First-principles data

Nb3Al (Pm-3n), randomly placed Nb vacancies, 6.2 per 100 lattice sites, or 8% of the Nb sites by DFT-PBEsol -> typical Al–Al NN distance 4.35 Å, typical interatomic distance from aluminum to the closest niobium atom 2.80 Å, typical Nb–Nb NN distance 2.57 Å